DFT results

Crystal  Space group  Case  Method  Remark  Result
wurtzite-type AlN with strontium substituted on 4.17% and hafnium on 4.17% of the cation sites  -  stress-free, one quasi-random Al44Sr2Hf2N48 cell, single domain  r2SCAN+rVV10  not checked against measurements  piezoelectric coefficient e33 1.70 C m⁻²; piezoelectric coefficient e31 -0.59 C m⁻²; piezoelectric coefficient e15 -0.35 C m⁻²; thin-film piezoelectric stress constant e31,f (clamped) -1.17 C m⁻²
one excess H2O in molecular or dissociated (2 OH) form in a-InGaZnO₄ with its density lowered to 4.75 g/cm³  -  charge 0, as two hydroxyls, with O bonded to Zn at 2.01 Å, In at 2.29 Å, In at 2.30 Å, and O bonded to Ga at 1.91 Å, In at 2.35 Å  r²SCAN  a learned potential made the glass  highest harmonic frequency from a partial Hessian of the defect atoms only 3810 cm⁻¹; average net Bader charge on that O -1.25 e
α-quartz SiO2(10-10) with 7.6 vicinal silanols per nm²  -  recoil ejection of OH from the surface, kick along the outward normal to the group OH as a whole, which has 1 O-Si bond to the surface and whose O lies 0.01 Å below the highest atom, 1.31 nm² cell at 0 K, one trajectory after a recoil of 7.778 eV  r2SCAN molecular dynamics  -  spin magnetic moment within the atom-centered spheres of the OH at 5.97 fs into the trajectory 0.00 μB; spin magnetic moment within the atom-centered spheres of the OH at 13.09 fs into the trajectory 0.00 μB; spin magnetic moment within the atom-centered spheres of the OH at 21.87 fs into the trajectory 0.41 μB; spin magnetic moment within the atom-centered spheres of the OH at 33.87 fs into the trajectory 0.62 μB; spin magnetic moment within the atom-centered spheres of the OH at 48.87 fs into the trajectory 0.67 μB; spin magnetic moment within the atom-centered spheres of the OH at 66.87 fs into the trajectory 0.72 μB
gas-phase reaction Se(SiMe3)2 + NH3 → Se(SiMe3)(NH2) + SiHMe3  -  -  r2SCAN-D4//PBE0-D3(BJ)  not checked against measurements  enthalpy of reaction at 298 K 169.1 kJ/mol
W  #229  Mg_W at the 1/2⟨111⟩ edge dislocation, Burgers vector 1/2⟨111⟩, line along ⟨112⟩, glide plane (110), one defect per 7.7 Å of line  RPBE on PBEsol geometries  the same calculation in r2SCAN missed its lab check  segregation energy to the dislocation, sign chosen so that positive means attraction 0.92 eV
Ru(0001) surface, no adsorbates or surface termination groups  -  reaction Ru(EtCp)2 → C14H17Ru* + H* (dissociative adsorption), 1.01 nm² cell  r2SCAN+rVV10  -  change in zero-point energy on adsorption, before reaction -0.01 eV; ΔE_ZPE of the product state, referenced to the separated reactants -0.19 eV
AsTa  #109  self-supporting film (orientation (112), thickness 0.45 nm), 4 atomic layers, unlike faces with the top one Ta-terminated  r²SCAN  -  N(E_F) (with broadening, E_F within the gap) 0.0166 states/(eV atom)
dissociative (e,2e) ionization of gas-phase Fe(CO) to Fe⁺ and neutral CO  -  -  B2GP-PLYP-D3(BJ)//ωB97X-D3(BJ)  not checked against measurements; a ground state's spin is unsure; the neutral has a lower form  thermodynamic threshold (T = 0 K) 8.11 eV
clean RuAl(110)  -  surface Ru atom (bonded to 6 Al and 4 Ru, and to 2 Br of the adsorbate; 0.3 Å above the adsorbate-free surface's top heavy atom) beside reacted SiBr4 (split into BrSi (on Ru), 2 × Br (on Al and Ru) and Br (on Ru)), coverage 1.00 per nm²  r2SCAN ΔSCF on r2SCAN+rVV10 geometries  its lab check passed, but had no case like this; its calibration, in a metal, may not carry over; other products may be lower  Ru 3d5/2 core-level binding energy (CLBE, Fermi-level reference, aligned to one measured peak) 278.92 eV
S substituting for Mo at the coincidence interface of tetragonal MoSi2(110) with N-terminated wurtzite AlN(000-1)  -  one solute atom per 0.71 nm², matched at 4:9 surface cells, rotated by 0.1°, AlN strained by -2.8% and -3.1%  r²SCAN  not checked against measurements; an idealized interface, with no sites tried inside the AlN; the conductor would break within itself first; the fracture surfaces are metastable  bulk-to-free-surface segregation energy of a substitutional solute, bulk MoSi₂ to MoSi₂ fracture surface (negative ⇒ segregation favoured) -8.02 eV
Br-covered Ge(100) at 1.6 Br atoms/nm², starting from the clean p(2×2) buckled-dimer surface  -  1.28 nm² cell  rev-vdW-DF2//r2SCAN+rVV10  r2SCAN+rVV10 missed its lab check on level shifts  change in the vacuum level from the unmodified surface, with potentials aligned deep in the slab 0.47 eV
GaN  #186  arsenic on the nitrogen sublattice at a threading mixed dislocation with b = 1/3⟨11-23⟩, Burgers vector 1/3⟨11-23⟩, line along [0001], glide plane (1-100), lowest core structure found, one defect per 10.4 Å of line  r²SCAN  this method missed its lab check in Si; the core shifts or is rebuilt, so it depends on the defects' spacing; may not be converged with the cell's size; the clean core glided as it trapped holes  defect–dislocation interaction energy, attraction counted as positive, Fermi energy 0.5 eV above the valence band edge 4.50 eV; defect–dislocation interaction energy, attraction counted as positive, Fermi energy 1.99 eV above the valence band edge 3.90 eV
the gas-phase ion-pair formation e⁻ + TiF3 → TiF2⁺ + F⁻ + e⁻  -  -  ωB97M-V//ωB97X-D3(BJ)  not checked against measurements  thermodynamic threshold (T = 0 K) 10.80 eV
amorphous Ga-Zn mixed oxide with a molar Ga-to-Zn ratio of 2:1  -  O atom (bonded to 2 Ga and 1 Zn; 3.89 Å from the defect) at an O vacancy holding one H (charge -1; as H on metal; the missing O was bonded to 3 Ga; nearest metals Ga at 1.4 Å, Ga at 1.6 Å, Ga at 2.2 Å, Ga at 3.4 Å and Zn at 3.4 Å)  r²SCAN  such values missed their lab check; a learned potential made the glass; metals trap two of the electrons, and in HSE06 such forms are almost never as stable as charge +1  nuclear quadrupole coupling constant C_Q of ¹⁷O 6.03 MHz; η_Q 0.22
Cu  #225  pair of substitutional In and Rh atoms on the Cu sublattice, 108-site supercell, 4.42 Å apart, on lattice sites 4.37 Å apart, sharing 2 host neighbours  r²SCAN  -  excess relaxation volume of the pair over the two separated defects combined 0.1 Å³; maximum displacement d_max of the host atoms 0.09 Å; partial charge on indium from Bader analysis 0.44 e; shortest In-Cu interatomic distance 2.60 Å; distance of the indium atom from its nominal lattice position 0.02 Å; partial charge on rhodium from Bader analysis -0.43 e
free-standing β-Ga₂O₃ (001) slab (C2/m phase) with 6 cation layers  -  indexed on a 12.2 × 3.0 × 5.8 Å cell, 2×1 cell, with 1 × (O replaced by 2 Cl) on each face per 37 Å² cell  r2SCAN+rVV10  not checked against measurements  relative change in interlayer spacing from the bulk value for cation layers 1 and 2 (layer 1 at the surface, mean of the two faces) 0.0 %; relative change in interlayer spacing from the bulk value for cation layers 2 and 3 (layer 1 at the surface, mean of the two faces) 0.0 %; relative change in interlayer spacing from the bulk value for cation layers 3 and 4 (layer 1 at the surface, mean of the two faces) -0.1 %